Computed values

BaPdF$_{5}$ (barium palladium fluoride) (No. 71), +1% biaxial strain in the (001) plane by WC → N(E) within ~0.2 eV of E$_{F}$ 0.090 states/eV per atom
UGa (Cmmm), started as Cmmm by DFT-HSE06 → calculated E$_{g}$ 0.00 eV
C5H9NSe3S (P1) by rVV10 (remark: doubtful: two programs disagree under rVV10) → hole effective mass (harmonic mean over directions) 4.254 m₀
Sr-Zn-Al compound Sr$_{2}$Zn$_{3}$Al$_{5}$ (No. 115) by DFT-HSE06 (remark: doubtful: it includes the strain energy of another functional's geometry) → ΔH$_{f}$ -0.26 eV/atom